formula & space group & system & functional & remark & isotropic ²⁹Si hyperfine coupling a [MHz] & axial ²⁹Si hyperfine coupling b (A∥ = a + 2b) [MHz] \\
\hline
4H-SiC & P63mc & Ag on Si's site, 4H polytype, charge 0, spin 3/2, on the hexagonal site of Si, about C3v symmetry, nucleus: Si with 4 C at 1.84 to 1.89 Å, 3.11 Å from the atom with the most spin, mean of 6 alike & r²SCAN on HSE06 geometries & the isotropic part lacks core polarization & 5.42 & -0.27 \\
diamond cubic Si & Fd-3m, no. 227 & bismuth on a lattice site adjacent to tellurium on a lattice site, charge 0, spin 1/2, about C3v symmetry, nucleus: Si with 4 Si at 2.35 to 2.36 Å, 3.87 Å from the atom with the most spin, mean of 3 alike & PBEsol on HSE06 geometries & probably depends on the cell's size; the isotropic part lacks core polarization & -4.74 & -0.67 \\